* Al-site Zn near the a-Al₂O₃/a-InGaZn₄O₇ interface, at a depth of 1.9 Å in amorphous Al₂O₃ from interface 2, 5-fold coordinated by O: TASK (remark: one site in one model; one charge is only metastable; the glass itself may hold the carrier; involves a charge at which the stack's own anions bond to each other; not converged with the cell's size; the same calculation in HSE06 missed its lab check) (+1/0) charge transition level above the VBM of amorphous InGaZn₄O₇ -0.26 eV, (+1/-1) charge transition level above the VBM of amorphous InGaZn₄O₇ -0.25 eV